Relaxed structures from a DFT study of interstitial H in amorphous In-Zn oxide (In:Zn = 2:1)

They can include metastable forms and reference structures, such as a clean host or a free molecule. Learned potentials proposed many of the starting structures, and made any amorphous part.

A periodic cell (HIn48O96Zn24, charge +1), relaxed in r2SCAN:
169
Lattice="13.0123 0 0 0 13.0123 0 0 0 13.0123" pbc="T T T"
Zn 11.033 9.052 0.248
In 9.654 12.363 0.284
O 3.738 1.399 0.547
O 10.916 6.951 0.543
In 2.896 12.393 0.679
In 4.273 9.432 0.845
O 7.795 11.323 0.769
In 9.254 2.811 0.876
O 2.753 8.002 0.914
Zn 5.771 4.902 0.979
O 7.273 6.178 1.026
O 0.931 5.634 1.062
Zn 7.049 0.096 1.367
O 1.003 2.343 1.43
Zn 1.219 9.303 1.382
O 0.293 12.041 1.39
In 7.617 9.226 1.533
In 12.33 1.03 1.61
O 11.245 2.902 1.664
O 4 5.566 1.68
O 2.736 10.573 1.802
In 0.038 4.078 2.166
O 11.045 9.607 2.183
O 10.531 12.775 2.162
O 8.157 1.388 2.251
O 5.443 12.646 2.326
O 5.604 3.222 2.391
O 8.714 4.035 2.541
In 11.316 7.331 2.55
In 4.455 1.434 2.563
In 2.305 6.771 2.636
O 0.44 7.912 2.612
O 5.476 9.197 2.56
O 2.683 0.208 2.746
O 8.927 7.891 2.72
In 12.042 11.369 2.888
In 8.044 6.001 3.002
Zn 7.301 2.804 3.307
O 11.576 5.337 3.272
Zn 5.846 11.055 3.257
Zn 10.497 3.71 3.418
O 7.75 10.38 3.474
Zn 9.388 0.593 3.607
In 4.458 4.518 3.636
O 12.667 0.545 3.777
In 2.653 11.445 3.821
O 6.198 5.752 3.898
In 1.569 1.518 4.033
In 9.741 9.515 3.962
O 0.781 10.546 3.985
O 0.428 3.273 4.062
O 2.564 5.331 4.09
O 3.618 2.452 4.245
Zn 4.565 8.716 4.247
O 2.701 8.006 4.393
O 11.216 8.043 4.536
O 10.156 2.219 4.608
In 0.496 8.388 4.656
O 4.397 10.696 4.666
O 11.131 11.055 4.746
O 8.91 5.651 4.979
O 8.522 12.646 5.11
O 7.041 2.647 5.197
Zn 0.917 4.687 5.18
Zn 7.457 10.894 5.34
Zn 11.848 1.531 5.382
O 1.847 12.914 5.477
In 10.964 6.235 5.611
O 0.114 6.492 5.686
In 0.059 11.569 5.737
O 5.105 7.599 5.814
O 5.435 0.239 5.874
O 4.729 4.635 5.942
In 6.591 5.895 5.939
In 3.297 6.42 5.906
O 9.018 9.836 5.915
In 4.868 2.371 6.004
In 8.96 3.666 5.964
O 10.94 4.327 6.428
O 0.429 9.437 6.41
In 7.411 0.842 6.494
Zn 4.789 11.57 6.456
In 9.952 11.768 6.486
O 0.201 2.205 6.732
O 11.693 12.917 6.737
O 1.964 4.994 6.759
O 6.522 10.538 7.013
O 7.61 4.724 7.337
O 8.82 2.191 7.391
O 7.377 7.435 7.415
In 1.563 0.693 7.519
O 10.731 7.421 7.471
O 3.227 2.047 7.557
Zn 0.836 6.488 7.572
O 2.592 7.561 7.625
In 5.548 8.723 7.551
In 9.075 8.663 7.558
Zn 11.988 8.947 7.568
O 3.979 10.293 7.731
O 0.965 11.569 7.706
O 5.951 1.997 7.804
In 12.065 3.467 7.904
Zn 2.908 3.876 7.898
In 1.973 9.63 7.858
O 8.502 12.574 7.896
O 10.886 10.461 8.001
Zn 7.223 3.193 8.545
O 12.927 5.173 8.755
In 12.143 11.946 8.787
O 0.13 8.012 8.873
Zn 9.466 1.416 8.983
In 7.738 6.054 9.05
In 7.309 11.28 9.01
In 4.583 1.103 9.092
O 5.182 7.501 9.156
O 3.014 12.677 9.158
O 0.272 0.685 9.323
O 8.41 9.469 9.293
O 2.993 4.997 9.449
O 9.72 5.55 9.499
In 11.428 6.718 9.538
O 10.979 2.794 9.598
In 3.173 7.188 9.702
O 5.684 12.447 9.693
O 10.604 0.039 9.885
O 6.46 4.562 9.866
In 4.058 10.94 9.91
O 2.521 9.342 9.96
O 8.012 2.224 10.134
O 5.881 9.965 10.334
H 9.966 12.484 10.361
Zn 1.585 12.65 10.383
O 0.213 11.072 10.475
In 1.04 4.788 10.584
O 4.168 2.284 10.717
Zn 10.384 4.263 10.787
In 4.563 4.391 10.838
O 11.217 8.428 10.813
In 0.453 8.878 10.817
In 12.076 1.533 10.857
O 7.775 6.993 10.948
In 9.481 9.689 11.021
O 8.262 11.709 10.973
In 5.993 7.979 11.107
Zn 7.797 0.706 11.24
O 0.597 2.856 11.228
O 12.024 5.373 11.243
O 1.526 6.872 11.2
Zn 7.517 3.74 11.35
O 4.425 6.564 11.53
O 2.72 4.266 12.071
In 6.353 11.242 12.08
O 1.613 0.105 12.215
Zn 5.196 1.833 12.329
O 9.137 4.359 12.321
O 10.714 10.868 12.331
O 4.145 11.125 12.387
O 6.364 0.339 12.516
O 5.901 3.696 12.468
In 12.751 11.596 12.457
O 11.771 0.491 12.596
O 9.136 1.227 12.586
In 2.065 2.306 12.599
In 8.856 6.56 12.714
O 0.093 9.431 12.845
Zn 12.509 6.149 12.878
In 2.851 6.156 12.895
O 8.969 8.723 12.868
O 6.13 9.136 12.922

A periodic cell (HIn48O96Zn24, charge +1), relaxed in HSE06:
169
Lattice="13.0123 0 0 0 13.0123 0 0 0 13.0123" pbc="T T T"
Zn 11.019 9.054 0.259
In 9.634 12.343 0.314
O 3.73 1.413 0.545
O 10.906 6.959 0.56
In 2.921 12.399 0.669
O 7.776 11.32 0.776
In 9.258 2.804 0.883
O 2.765 7.997 0.921
In 4.269 9.44 0.858
Zn 5.766 4.9 0.984
O 7.282 6.166 1.05
O 0.937 5.631 1.065
Zn 7.032 0.118 1.348
O 0.971 2.345 1.385
Zn 1.219 9.293 1.365
O 0.24 12.035 1.388
In 7.602 9.224 1.542
In 12.32 1.023 1.595
O 11.237 2.889 1.66
O 3.995 5.571 1.689
O 2.716 10.585 1.794
In 0.038 4.063 2.148
O 11.045 9.594 2.197
O 10.523 12.772 2.162
O 8.15 1.396 2.252
O 5.447 12.683 2.344
O 5.589 3.224 2.406
O 8.71 4.038 2.53
In 4.438 1.447 2.558
In 2.31 6.766 2.633
In 11.339 7.318 2.556
O 0.45 7.908 2.622
O 5.461 9.21 2.563
O 2.674 0.216 2.737
O 8.893 7.895 2.728
In 12.023 11.369 2.895
In 8.047 5.997 3.021
O 11.607 5.323 3.226
Zn 5.838 11.069 3.245
Zn 7.298 2.813 3.313
Zn 10.489 3.726 3.406
O 7.741 10.371 3.482
Zn 9.379 0.611 3.61
In 4.464 4.514 3.651
O 12.661 0.566 3.756
In 2.629 11.452 3.796
O 6.222 5.709 3.935
In 1.562 1.507 4.032
O 0.487 3.283 4.031
In 9.737 9.495 3.96
O 0.772 10.554 3.993
O 2.597 5.349 4.095
O 3.631 2.437 4.252
Zn 4.542 8.732 4.254
O 2.688 8 4.394
O 11.207 8.018 4.526
O 10.16 2.243 4.616
O 4.367 10.714 4.643
In 0.494 8.384 4.657
O 11.131 11.037 4.744
O 8.953 5.619 4.967
O 8.541 12.645 5.117
O 7.052 2.638 5.208
Zn 0.931 4.702 5.162
Zn 11.845 1.517 5.383
Zn 7.488 10.892 5.353
O 1.82 12.925 5.472
In 10.954 6.242 5.642
O 0.099 6.493 5.683
In 0.058 11.554 5.741
O 5.094 7.578 5.813
O 5.465 0.227 5.889
In 3.286 6.425 5.907
O 9.041 9.815 5.918
In 4.882 2.34 5.995
In 8.971 3.656 5.979
O 4.717 4.617 5.964
In 6.562 5.854 5.969
O 0.426 9.426 6.408
Zn 4.808 11.547 6.434
In 7.426 0.833 6.505
O 10.934 4.344 6.465
In 9.961 11.759 6.487
O 11.703 12.902 6.714
O 0.179 2.209 6.75
O 1.965 5.002 6.752
O 6.523 10.489 7.009
O 7.626 4.721 7.344
O 8.82 2.179 7.397
O 7.361 7.406 7.44
In 1.553 0.7 7.506
O 3.221 2.037 7.547
O 10.709 7.437 7.479
In 5.538 8.699 7.536
Zn 0.832 6.486 7.569
O 2.581 7.558 7.628
In 9.039 8.649 7.555
Zn 11.973 8.956 7.573
O 3.969 10.267 7.698
O 0.971 11.565 7.696
O 5.94 1.996 7.798
In 1.965 9.622 7.848
In 12.083 3.493 7.91
Zn 2.939 3.887 7.874
O 8.487 12.529 7.862
O 10.907 10.489 8
Zn 7.204 3.185 8.551
O 12.934 5.184 8.768
In 12.155 11.957 8.777
O 0.116 8.022 8.883
Zn 9.498 1.497 9.015
In 7.32 11.268 9.008
In 4.575 1.094 9.074
In 7.758 6.041 9.068
O 5.149 7.554 9.174
O 3.019 12.664 9.166
O 0.289 0.674 9.312
O 8.431 9.473 9.293
O 3.004 5 9.446
O 9.734 5.583 9.531
O 11.017 2.82 9.614
In 11.438 6.737 9.554
O 5.672 12.421 9.598
In 3.163 7.193 9.704
In 4.084 10.925 9.824
O 10.615 0.066 9.855
O 6.463 4.569 9.862
O 2.513 9.363 9.938
O 8.013 2.226 10.152
H 9.992 12.511 10.337
O 5.873 9.974 10.368
Zn 1.589 12.628 10.387
O 0.192 11.083 10.483
In 1.059 4.802 10.584
O 4.207 2.294 10.681
In 12.121 1.538 10.839
Zn 10.411 4.292 10.812
In 4.565 4.395 10.833
O 11.215 8.444 10.814
In 0.449 8.899 10.808
O 7.747 6.978 10.964
In 9.478 9.691 11.03
O 8.243 11.693 10.971
In 5.981 7.982 11.115
Zn 7.814 0.691 11.249
O 0.636 2.859 11.187
O 12.055 5.392 11.249
O 1.545 6.883 11.191
Zn 7.513 3.748 11.356
O 4.423 6.56 11.526
O 2.726 4.268 12.071
In 6.346 11.229 12.095
O 1.633 0.101 12.22
Zn 5.186 1.838 12.316
O 9.138 4.358 12.333
O 10.696 10.877 12.346
O 6.35 0.332 12.49
O 5.891 3.704 12.463
O 4.178 11.127 12.458
In 12.729 11.601 12.457
O 11.794 0.51 12.568
O 9.122 1.198 12.628
In 2.057 2.31 12.597
In 8.831 6.567 12.73
O 0.093 9.437 12.828
In 2.862 6.155 12.896
Zn 12.507 6.167 12.893
O 8.959 8.721 12.866
O 6.123 9.115 12.938

A periodic cell (HIn48O96Zn24, charge +1), relaxed in r2SCAN:
169
Lattice="13.0123 0 0 0 13.0123 0 0 0 13.0123" pbc="T T T"
Zn 11.052 9.034 0.194
O 3.756 1.383 0.514
O 10.913 6.96 0.512
In 9.464 12.005 0.625
In 2.831 12.417 0.675
In 4.234 9.461 0.831
In 9.265 2.792 0.904
O 2.728 8.021 0.897
O 7.571 11.244 0.883
Zn 5.772 4.942 0.97
O 0.942 5.67 1.05
O 7.284 6.235 1.044
O 0.236 12.09 1.346
Zn 6.93 0.15 1.371
O 1.008 2.393 1.352
Zn 1.193 9.322 1.356
In 7.514 9.067 1.524
In 12.364 1.067 1.616
O 11.233 2.895 1.69
O 4.013 5.597 1.679
O 2.697 10.598 1.795
In 0.04 4.1 2.121
O 10.983 9.669 2.146
O 8.145 1.386 2.207
O 10.512 12.767 2.233
O 5.589 3.218 2.399
O 5.389 12.675 2.376
In 11.285 7.342 2.524
O 5.449 9.179 2.537
In 4.386 1.467 2.553
O 8.705 4.015 2.559
In 2.295 6.794 2.621
O 0.41 7.937 2.584
O 2.619 0.245 2.739
O 8.933 7.865 2.719
In 12.059 11.38 2.9
In 8.057 5.976 3.023
O 11.568 5.347 3.226
Zn 5.868 11.048 3.219
Zn 7.281 2.799 3.316
Zn 10.511 3.722 3.443
O 7.722 10.322 3.492
Zn 9.359 0.618 3.643
In 4.455 4.526 3.637
O 12.667 0.565 3.764
In 2.653 11.473 3.814
O 6.21 5.722 3.912
In 9.722 9.519 3.95
O 0.436 3.305 4.01
O 0.778 10.569 3.98
In 1.553 1.544 4.102
O 2.571 5.353 4.077
Zn 4.547 8.726 4.243
O 3.606 2.462 4.27
O 2.68 8.022 4.378
O 11.204 8.048 4.507
O 10.138 2.221 4.616
In 0.476 8.397 4.628
O 4.399 10.703 4.633
O 11.129 11.037 4.748
O 8.909 5.637 4.995
Zn 0.914 4.706 5.148
O 8.501 12.628 5.11
O 7.053 2.62 5.208
Zn 7.44 10.859 5.349
Zn 11.821 1.502 5.386
O 1.855 12.895 5.477
In 10.954 6.251 5.604
O 0.106 6.499 5.656
O 5.094 7.589 5.792
In 0.044 11.55 5.76
O 5.424 0.233 5.907
In 3.286 6.428 5.896
O 9.01 9.81 5.916
In 4.893 2.369 6.02
In 8.969 3.643 5.998
O 4.725 4.63 5.964
In 6.592 5.865 5.957
O 10.957 4.329 6.383
O 0.405 9.422 6.387
Zn 4.774 11.551 6.436
In 7.406 0.811 6.524
In 9.94 11.743 6.485
O 0.242 2.207 6.649
O 1.949 4.995 6.739
O 11.669 12.929 6.699
O 6.499 10.511 7.015
O 8.829 2.155 7.432
O 7.62 4.686 7.358
O 7.362 7.402 7.411
In 1.615 0.684 7.489
O 3.267 2.061 7.549
Zn 0.826 6.52 7.539
O 10.74 7.426 7.466
In 5.528 8.697 7.542
O 2.575 7.562 7.616
In 9.058 8.634 7.559
Zn 11.964 8.985 7.57
O 3.945 10.263 7.686
O 0.921 11.549 7.719
O 5.988 1.983 7.834
In 12.152 3.514 7.83
Zn 2.944 3.898 7.862
In 1.926 9.623 7.854
O 8.48 12.521 7.896
O 10.87 10.482 8.006
Zn 7.318 3.113 8.603
O 12.932 5.241 8.73
In 12.082 12.031 8.806
O 0.126 8.077 8.876
Zn 9.586 1.325 8.958
In 7.29 11.235 9.015
In 4.605 1.098 9.103
In 7.707 6.025 9.062
O 5.174 7.449 9.129
O 3.039 12.668 9.107
O 0.413 0.729 9.236
O 8.392 9.42 9.3
O 3.01 4.997 9.431
O 11.032 2.931 9.503
In 11.436 6.765 9.549
O 9.699 5.644 9.569
In 3.164 7.185 9.691
O 5.679 12.422 9.726
In 4.044 10.925 9.833
O 10.735 0.155 9.919
O 6.483 4.478 9.87
O 2.515 9.352 9.954
O 8.136 2.163 10.234
O 5.824 9.928 10.29
Zn 1.609 12.638 10.348
In 1.051 4.822 10.55
O 0.198 11.125 10.478
In 12.147 1.589 10.668
O 4.176 2.267 10.737
Zn 10.396 4.284 10.761
In 4.574 4.383 10.836
O 11.214 8.488 10.838
In 0.456 8.941 10.817
O 7.696 6.908 10.982
In 9.484 9.773 11.004
O 8.16 11.574 11.036
O 0.656 2.886 11.139
In 5.968 7.971 11.089
Zn 8.091 0.543 11.216
O 12.036 5.407 11.228
O 1.525 6.894 11.19
Zn 7.524 3.678 11.372
O 4.417 6.553 11.513
O 2.742 4.283 12.063
In 6.271 11.265 12.051
O 1.593 0.126 12.178
Zn 5.252 1.812 12.317
O 9.162 4.29 12.342
O 10.677 10.911 12.407
O 4.131 11.168 12.414
In 12.66 11.705 12.41
O 6.526 0.401 12.484
O 11.818 0.711 12.55
H 10.471 0.89 12.527
In 2.091 2.314 12.534
O 5.911 3.705 12.49
O 9.406 0.984 12.719
In 8.86 6.565 12.688
O 0.073 9.493 12.83
In 2.856 6.168 12.886
Zn 12.534 6.186 12.854
O 8.941 8.741 12.851
O 6.065 9.113 12.89

A periodic cell (HIn48O96Zn24, charge +1), relaxed in HSE06:
169
Lattice="13.0123 0 0 0 13.0123 0 0 0 13.0123" pbc="T T T"
Zn 11.048 9.029 0.196
O 3.744 1.394 0.51
O 10.899 6.959 0.53
In 9.474 12.004 0.622
In 2.851 12.416 0.668
In 9.266 2.803 0.912
Zn 5.772 4.919 0.946
O 2.743 8.006 0.909
In 4.234 9.461 0.863
O 7.589 11.247 0.882
O 0.955 5.662 1.055
O 7.278 6.203 1.088
O 0.978 2.384 1.326
Zn 1.193 9.309 1.34
O 0.185 12.076 1.344
Zn 6.937 0.158 1.355
In 7.51 9.086 1.546
In 12.344 1.056 1.596
O 11.222 2.882 1.683
O 4.008 5.583 1.675
O 2.674 10.603 1.798
In 0.034 4.08 2.103
O 8.148 1.404 2.195
O 10.977 9.649 2.159
O 10.497 12.758 2.229
O 5.587 3.209 2.377
O 5.42 12.707 2.4
In 4.39 1.465 2.536
O 8.69 4.03 2.546
In 11.29 7.326 2.532
In 2.277 6.784 2.616
O 0.408 7.935 2.592
O 5.441 9.185 2.557
O 2.629 0.248 2.731
O 8.879 7.861 2.742
In 12.034 11.377 2.904
In 8.021 5.97 3.073
O 11.61 5.333 3.166
Zn 5.857 11.059 3.226
Zn 7.278 2.811 3.318
Zn 10.486 3.762 3.429
O 7.716 10.326 3.503
Zn 9.359 0.639 3.639
In 4.433 4.503 3.586
O 12.659 0.59 3.736
In 2.622 11.479 3.798
O 0.512 3.318 3.978
O 6.206 5.591 4.021
In 9.714 9.503 3.951
O 0.76 10.585 3.992
In 1.548 1.534 4.072
O 2.619 5.373 4.086
O 3.644 2.47 4.254
Zn 4.509 8.741 4.252
O 2.651 8.021 4.37
O 11.187 8.025 4.497
O 10.141 2.253 4.612
In 0.454 8.406 4.628
O 4.361 10.716 4.616
O 11.125 11.02 4.745
O 8.995 5.585 4.955
O 8.528 12.633 5.114
O 7.047 2.613 5.213
Zn 0.919 4.707 5.15
Zn 11.821 1.506 5.379
Zn 7.474 10.871 5.366
O 1.834 12.925 5.463
In 10.951 6.261 5.643
O 0.091 6.51 5.647
O 5.063 7.56 5.794
In 0.041 11.55 5.765
O 5.47 0.203 5.899
In 3.235 6.46 5.891
O 9.029 9.791 5.921
In 4.912 2.304 6
In 8.992 3.643 6.004
In 6.485 5.787 6.061
O 4.654 4.598 6.184
O 10.966 4.346 6.422
O 0.393 9.42 6.387
Zn 4.794 11.528 6.414
In 7.434 0.805 6.529
In 9.955 11.736 6.487
O 0.213 2.225 6.661
O 1.928 5.017 6.741
O 11.677 12.925 6.671
O 6.501 10.459 7.013
O 8.84 2.151 7.424
O 7.662 4.687 7.369
O 7.33 7.363 7.444
In 1.609 0.73 7.473
O 3.282 2.063 7.518
Zn 0.813 6.521 7.542
O 10.71 7.444 7.478
In 9.009 8.611 7.548
In 5.51 8.674 7.523
O 2.553 7.578 7.622
Zn 11.943 8.998 7.579
O 3.935 10.241 7.648
Zn 3.167 4.001 7.733
O 0.933 11.562 7.701
O 5.996 1.962 7.816
In 12.169 3.537 7.849
In 1.912 9.632 7.847
O 8.47 12.48 7.86
O 10.897 10.522 8.004
Zn 7.304 3.102 8.594
O 12.931 5.255 8.749
In 12.098 12.055 8.792
O 0.103 8.09 8.891
Zn 9.621 1.407 8.982
In 7.306 11.226 9.011
In 4.596 1.094 9.069
In 7.742 6.013 9.094
O 3.047 12.658 9.113
O 0.434 0.733 9.226
O 5.137 7.518 9.153
O 8.409 9.424 9.293
O 3.044 5.005 9.408
O 11.064 2.954 9.528
O 9.719 5.675 9.609
In 11.45 6.783 9.576
O 5.677 12.403 9.619
In 3.154 7.189 9.689
In 4.077 10.915 9.738
O 10.761 0.187 9.889
O 6.491 4.488 9.856
O 2.507 9.382 9.93
O 8.135 2.157 10.23
O 5.812 9.944 10.348
Zn 1.615 12.629 10.347
In 1.085 4.821 10.529
O 0.183 11.14 10.482
In 12.175 1.587 10.665
O 4.218 2.27 10.693
Zn 10.436 4.314 10.794
In 4.575 4.38 10.818
In 0.456 8.968 10.804
O 11.207 8.5 10.85
O 7.675 6.905 11.007
In 9.47 9.758 11.017
O 8.146 11.558 11.033
O 0.672 2.892 11.126
In 5.951 7.974 11.108
Zn 8.066 0.533 11.213
O 12.077 5.423 11.238
O 1.553 6.896 11.172
Zn 7.527 3.679 11.361
O 4.425 6.542 11.518
O 2.747 4.277 12.053
In 6.276 11.239 12.078
O 1.614 0.118 12.185
Zn 5.237 1.806 12.296
O 9.157 4.29 12.353
O 10.665 10.904 12.41
In 12.645 11.706 12.407
O 6.507 0.382 12.469
O 11.821 0.706 12.531
H 10.415 0.903 12.505
In 2.073 2.315 12.539
O 5.907 3.698 12.462
O 4.177 11.171 12.521
O 9.392 0.983 12.722
In 8.824 6.57 12.726
O 0.078 9.489 12.811
In 2.863 6.162 12.877
Zn 12.53 6.194 12.875
O 8.928 8.733 12.861
O 6.064 9.087 12.925
